DFT results

CoLi$_2$O$_4$Ti (space group P1), Cm order by MACE-MPA-0 (machine-learned potential) => E − E(C2/m ordering) -2.981 meV/atom
PtSSe (space group P-1), P-1 order with 54% unlike pairs by LDA (VWN) (remark: doubtful: it includes the strain energy of another functional's geometry) => E − E(C2/m ordering) -0.062 meV/atom
ordered Cd$_{0.75}$Zn$_{0.25}$O (space group P1) by MACE-MPA-0 (machine-learned potential) (remark: doubtful: the cells may differ in a second way, such as a distortion that only some of them made, so their differences needn't come from the stated change) => E − E(C2/m ordering) -5.110 meV/atom
Pb4S3Te (space group Cm), P1 order with 46% unlike pairs by DFT-LDA (remark: doubtful: it includes the strain energy of another functional's geometry) => E − E(C2/m ordering) 20.36 meV/atom
Pb3Se2Te (space group C2/m), Immm order by LAK (remark: doubtful: it includes the strain energy of another functional's geometry) => E − E(C2/m ordering) 4.146 meV/atom
ordered Sc$_{0.2}$Ga$_{0.4}$Al$_{0.4}$N (space group Cm) by HSE06 hybrid DFT (remark: doubtful: it includes the strain energy of another functional's geometry) => E − E(C2/m ordering) -1.681 meV/atom
ordered Hf$_{0.75}$Zr$_{0.25}$Se$_2$ (space group P2/m) by PET-MAD-S 1.6+D3(BJ) (machine-learned potential) => E − E(C2/m ordering) 0.147 meV/atom
FePb2TaO6 (space group Pmna) by PBEsol+U (remark: not the ground state; doubtful: it includes the strain energy of another functional's geometry) => E − E(C2/m ordering) 8.116 meV/atom